Simulation summary

* vitreous GeSe$_2$, reaction Se-Se + H2 → Se-H + H-Se of one molecule with one Se-Se bond, at one 2.31 Å bond picked for a low transition state and for a low product, with the attacked Se bonded to 1 Se and 1 Ge, and the leaving Se to 1 Se and 1 Ge at an angle of 100° to the bond: PBE0-D3(BJ) on r2SCAN+rVV10 geometries (remark: barely checked against measurements; a learned potential made the glass; other bonds change too; probably about 0.2 eV too low, to judge by coupled cluster on molecules; the highest of 2 saddles; a higher saddle may lie on the way) E$_{TS}$ (vs. free gas + empty glass) 1.12 eV, reaction barrier measured from the molecule's most stable state beside the bond 1.26 eV
* wurtzite aluminum nitride, hydrogen–boron complex (H$_{i}$–B$_{Al}$), total spin moment of 1 μB in the 0 charge state and 0 μB in the -1 charge state, with a metastable structure in the -1 charge state: HSE06 (remark: one charge is never the lowest (negative U); such barriers missed their lab check, and real ones can be far lower) ΔE$_b$ for electron capture, q = 0 (classical, from potential energy curves along the configuration coordinate) 0.04 eV, Marcus-theory energy barrier to electron capture, initial charge 0 0.05 eV
* gaseous W(C5H8N2)(CO)5 (C5H8N2 has SMILES Cn1[c-][n+](C)cc1), from the crystal with space group Cc, 4 formula units per primitive cell, hypothetical packing copied from the Cr analogue: rev-vdW-DF2 permanent electric dipole moment (μ) 8.54 D, harmonic frequency of the softest vibrational mode 24 cm⁻¹, W-C bond length (avg.) 2.072 Å
* pristine (101) facet of anatase TiO$_2$, surface Ti atom (bonded to 5 O, and to F of the adsorbate; 0.8 Å below the adsorbate-free surface's top heavy atom) beside intact adsorbed hexafluoroacetylacetone (enol), adsorbed at a surface density of 0.86 × 10¹⁴ per cm²: r2SCAN ΔSCF on r2SCAN+rVV10 geometries (remark: its lab check passed, but had no case like this; at best metastable, as a reacted form is lower; less sure for a transition metal in a compound) Ti 2p3/2 initial-state shift vs. the substrate line -0.41 eV
* Zn_3 on single-layer MoS$_2$, putative global minimum, unreacted with the surface: PBEsol (remark: the same calculation in r2SCAN+rVV10 missed its lab check) per-atom dissociation energy of the supported cluster into isolated adatoms 0.30 eV, detachment energy of one atom to an isolated adatom 0.62 eV, energy per atom relative to the bulk metal 1.12 eV, E$_b$ = (E$_{slab}$ + n E$_{atom}$ − E$_{cluster}$/slab)/n 0.46 eV
* zinc-blende ZnSe [F-43m], As on Zn's site, charge +1, no free-carrier scattering: PBEsol (partly with r2SCAN force constants) + T-matrix and Boltzmann transport (remark: the same calculation in r2SCAN missed its lab check on dopants that give free carriers; the defect's scattering is probably a little low; from a small supercell, whose images affect the defect strongly) n$_{defect}$ for a 10% reduction in κ$_L$ at room temperature 1e+19 cm⁻³, n$_{defect}$ for a 50% reduction in κ$_L$ at room temperature 2e+20 cm⁻³
* monoclinic gallium oxide, iron at the gallium position (Fe$_{Ga}$), charge -1, spin 2, on the Ga site with 6 O at a mean 2.00 Å, about Cs symmetry, nucleus: Fe with 6 O at 2.01 to 2.22 Å, part of the defect and with the most spin: PBEsol on HSE06 geometries spin-up minus spin-down electron count in the atom's Voronoi cell 3.698 electrons
* H-covered Ge(001)-2×1, strained by −1.5% in its plane, reaction H* + H* → H2(g) (recombinative desorption) at neighbouring atoms of two dimers in one row (Ge-H and Ge-H), 2.48 nm² cell: HSE06-D3(BJ)//r2SCAN+rVV10 (remark: not checked against measurements) ΔE$_{rxn}$ (separated products) 1.67 eV, E$_{rxn}$, adsorbed final state, no desorption 1.66 eV, E$_{des}$ of the gaseous product 0.02 eV